{"compound": "Hf2Sn intermetallic", "space_group": "Cmmm", "system": "ε_biax = +2% in the (100) plane, all other strains zero", "method": "PET-OMat-S (machine-learned potential)", "remark": "without LO-TO splitting", "top optical phonon [cm-1]": 156}
{"compound": "Sc6CoPtCu4 intermetallic", "space_group": "C2/m", "method": "HSE", "density of states within about 0.4 eV of the Fermi level [states/eV per atom]": 0.461}
{"compound": "WRu2Cu intermetallic", "space_group": "P4/mmm", "system": "using the WPt2Cu cell parameters", "method": "r²SCAN", "resistivity times mean free path, ρλ (along c) [10⁻¹⁶ Ω m²]": 9.005}
{"compound": "Heusler ZrCu2In", "method": "HSE", "theoretical band gap [eV]": 0.00}
{"compound": "VSn3", "space_group": "I4/mmm", "method": "r²SCAN+D3(BJ)-ATM", "remark": "doubtful: differences from other cells or methods may come from unequal k-meshes, smearings or other settings", "largest spin moment on one atom [μB]": 3.063}
{"compound": "InAl3P2As2", "space_group": "R3m", "system": "at a pressure of 4 GPa", "method": "AM05", "theoretical smallest direct gap [eV]": 1.887}
{"compound": "BaSrAsI", "space_group": "R3m", "system": "using the BaSrSbI cell parameters", "method": "HISS", "theoretical smallest direct gap [eV]": 2.429}
{"compound": "LiAg", "space_group": "R-3m", "method": "HSE", "theoretical band gap [eV]": 0.00}
{"compound": "Nb2Mo2CN3", "space_group": "Pm", "method": "GGA-PBEsol", "lowest optical phonon at the zone centre (negative if imaginary) [cm⁻¹]": 218.5, "electron-phonon coupling constant λ": 0.233, "electrons' mean free path at 300 K [nm]": 11.93}
{"compound": "Zr2InN", "space_group": "R-3m", "method": "r²SCAN+rVV10", "theoretical band gap [eV]": 0.00}
{"compound": "SrMg2Ti2O7 (strontium magnesium titanium oxide)", "space_group": "Imm2", "method": "PET-OMat-S+D3(BJ) (machine-learned potential)", "volume [Å³/atom]": 11.2}
{"compound": "RbAgS (rubidium silver sulfide)", "space_group": "P4/nmm", "method": "revTPSS", "remark": "doubtful", "hole mass (harmonic mean over directions) [m_e]": 0.913}
{"compound": "AgHfZn4 intermetallic", "space_group": "P6/mmm", "method": "HSE", "density of states within about 0.2 eV of the Fermi level [states/eV per atom]": 0.333}
{"compound": "RuAlCl6 (ruthenium aluminum chloride)", "space_group": "R-3m", "system": "uniaxially strained by +2% along [0001]", "method": "optB88-vdW", "remark": "not the ground state", "largest spin moment on one atom [μB]": 0.764}
{"compound": "GaAl2As3 (gallium aluminum arsenide)", "space_group": "I-4m2", "method": "HSE", "theoretical band gap [eV]": 2.08}
{"compound": "Pb3CdSe4 (lead cadmium selenide)", "space_group": "C2/m", "method": "r²SCAN", "shortest distance from Pb to its first shell of neighbours [Å]": 2.996, "longest distance from Pb to its first shell of neighbours [Å]": 3.189}